DFT results

BiBa2RbO5 (Immm); r2SCAN; average electron effective mass: 0.87 mₑ
C9H12ClN (P-1); r2SCAN+SOC; VB spin splitting: 0.00 meV; k-linear spin-splitting coefficient of the valence band: 0.00 eV Å; spin splitting of the conduction band: 0.00 meV; k-linear conduction-band spin-splitting coefficient: 0.00 eV Å